crystal	case	functional	Wiberg bond order from Ru to ammonia	lowest Wiberg bond order from Ru to water	highest Wiberg bond order from Ru to water
water-solvated [Ru(NH$_3$)$_2$(H$_2$O)$_4$]⁴⁺ cation	octahedral, triplet	ωB97M-V/SMD//B3LYP-D4 with no outer waters	0.55	0.41	0.51